Sr$_{4}$TiSnO$_{8}$ (space group No. 12) by GGA-PBEsol => mean electronic relative permittivity 4.386, long-wavelength refractive index (mean over directions) 2.094